SevenNet-l3i5 (machine-learned potential) gives SrPbTi2O6 [Pmm2] (+1.2% uniaxial strain along [010]) an atomic volume of 14.0 Å3/atom.